{"compound": "Hf2Zr2CN3", "space_group": "P3m1", "system": "at 3 GPa", "method": "r2SCAN", "calculated band gap [eV]": 0.00}